V4W3Mn (P4/mmm) / SCAN+rVV10 / density of states N(E) averaged over approximately E_F ± 0.2 eV: 0.568 states/eV per atom
Mn4CrSe8 (R-3m), Ge substituting for Mn (site 1 of 2), 1 in 8 / MACE-MPA-0 (machine-learned potential) / substitution energy: 0.73 eV